Simulation summary

When orthorhombic Cd$_{3}$Hg$_{2}$SeTe$_{4}$ (space group Imm2, no. 44) is calculated with Stillinger-Weber (force field), the cell volume per atom is 32.6 A^3/atom.